DFT results

[DFT (PBEsol)] Sc3AlN4 [I4/mmm], -0.5% biaxial strain in the (001) plane: volume = 10.5 Å³ per atom
[r2SCAN+rVV10] orthorhombic Al4 C1 S4 [#36]: volume = 19.6 Å³ per atom
[Stillinger-Weber (force field)] monoclinic ordered Cd0.25Hg0.75S0.25Se0.25Te0.5 [#8]: volume = 29.9 Å³ per atom
[rVV10] cubic Hf1 S2 [#227]: volume = 23.2 Å³ per atom